wolfram (W) [No. 229], pair of O atoms occupying interstitial sites, supercell size: 108 sites / DFT (r2SCAN) (remark: not checked against measurements; the interaction reaches far, so further shells and periodic images may matter; only an order of magnitude, with no vibrational entropy) / log₁₀ K_pair at 100 °C (dilute-limit equilibrium ratio of pair concentration to the product of isolated-solute concentrations, all per host atom): 18.9 / log₁₀ K_pair at 400 °C (dilute-limit equilibrium ratio of pair concentration to the product of isolated-solute concentrations, all per host atom): 10.4
vanadium on Mo's site beside O on Se's site in free-standing monolayer 2H-MoSe2 / r2SCAN+rVV10 (remark: such values missed their lab check) / (+/0) level relative to the valence band maximum: -0.29 eV / (+/0) level's depth below the conduction band minimum: 1.86 eV / charge-state transition energy E(+1/0) on the absolute vacuum scale: -5.87 eV / (0/−) level relative to the valence band maximum: 0.60 eV / (0/−) level's depth below the conduction band minimum: 0.97 eV / charge-state transition energy E(0/-1) on the absolute vacuum scale: -4.98 eV
amorphous In-Ga-Zn oxide (In:Ga:Zn = 2:1:1), nearest metal to an H on metal at an O vacancy holding one H (charge +1) / LAK ΔSCF on r2SCAN geometries (remark: not checked against measurements; a learned potential made the glass) / 1σ spread of the Ga 2p core-level binding-energy shift over 8 sites where that atom is Ga: 0.24 eV
bare Mo(110) surface, ordered monolayer of the carboxylic acid C7H5F9O2 (R-COOH → RCOO* + ½ H2, R = 1H,1H,2H,2H-perfluorohexyl), 3.58 × 10¹⁴ molecules/cm², 1 per cell / optB88-vdW on rev-vdW-DF2 geometries (remark: not checked against measurements; a carboxylate has bent over, and binds through its carbon too) / energy of reaction per attached molecule starting from the unfunctionalised substrate and the gas (negative if downhill): -3.00 eV
pristine C54 TiSi₂(001), surface Ti atom (bonded to 8 Si, and to Cl and P of the adsorbate; 0.1 Å above the adsorbate-free surface's top heavy atom) beside reacted PCl3 (split into P (on Si and Ti) and 3 × Cl (on Ti)), adsorbed at an areal density of 0.64/nm² / r2SCAN ΔSCF on r2SCAN+rVV10 geometries (remark: its lab check passed, but had no case like this; the thin slab distorts; the surface is metastable, as it has a lower form; its calibration, in a metal, may not carry over; other products may be lower) / BE(Ti 2p3/2) relative to the Fermi edge with single-line experimental calibration: 454.32 eV
a-In-Zn-O (cation ratio In:Zn = 2:1), In atom (bonded to 5 O at 2.08 to 2.15 Å), quenched, defect-free, sample ID 7 / HSE06 on r2SCAN geometries (remark: such values missed their lab check, which had only other elements; a learned potential made the glass) / ¹¹⁵In nuclear quadrupole coupling constant (C_Q): 217 MHz
hydroxylated alpha-Al₂O₃ (0001) carrying 15.3 × 10¹⁴ bridging OH/cm², band of the symmetric Mo-O stretch of O bonded to two Al and Mo (mixed with the skeletal bend at Al bonded to six O; bend of OH bonded to two Al; one mode per cell) at the reacting site before the step O-H* + (O)2MoF4* → (O)3MoF3* + HF (earlier: MoF6 binds at O-H and loses F as HF, then the grafted group loses F as HF to another O-H), computational cell 1.4 nm² in area / r2SCAN+rVV10 / average length of the stretching bonds: 1.847 Å / Cartesian spring constant between the bonded atoms along the internuclear axis: 18.0 eV/Å² / weight of the assigned motion in the band: 31 %
Ru(0001), with a quarter layer of O in hcp hollows (2×2), band of the symmetric N-C stretch of CH3 bonded to N (4 modes per cell) at the reacting site after the step Ti(NMe2)4 → Ti(NMe2)3* + NMe2*, 1.0 nm² cell / DFT (PBEsol) (remark: not checked against measurements; the product may have lower forms) / IR band intensity per simulation cell (electric field along the surface normal): 37 km/mol
an O vacancy near the interface of GeO2 on Ge(110), 0.6 Å into the amorphous GeO2 from interface 1, at a site bonded to 2 Ge / hybrid DFT (HSE06) (remark: one site in one model) / net spin magnetic moment in charge state 0: 0.00 μB / minimum germanium–germanium separation across the vacancy in the 0 charge state: 2.49 Å
clean Ir(111) surface, band of the antisymmetric Ir-O stretch of O bonded to three Ir (2 modes per cell) at the reacting site after the step OH* → O* + H* (earlier: OH is adsorbed alone), computational cell 1.0 nm² in area / r2SCAN+rVV10 (remark: the product may have lower forms) / average length of the stretching bonds: 2.042 Å / Cartesian spring constant between the bonded atoms along the internuclear axis: 8.1 eV/Å²
a-In–Ga–Zn–O with cation ratio In:Ga:Zn = 1:3:2, Ga atom (bonded to 5 O; 2.50 Å from the defect) at interstitial H (charge +1; as a hydroxyl; nearest metals Ga at 2.4 Å, Ga at 2.5 Å, Ga at 2.5 Å, Zn at 2.6 Å and In at 3.1 Å) / DFT (r2SCAN) (remark: such values missed their lab check; a learned potential made the glass) / ⁷¹Ga quadrupole coupling constant (C_Q): 25.7 MHz / quadrupolar asymmetry parameter η_Q: 0.08
cubic Y2O3 [Ia-3], Hf on Y's site next to N on O's site, charge 0, C1 symmetry, local vibrational mode: the only one / DFT (r2SCAN) (remark: its lab check passed, but had no case like this) / harmonic wavenumber shift Δν for ¹⁵N-for-¹⁴N substitution at the defect's nitrogen atom: -17.4 cm^-1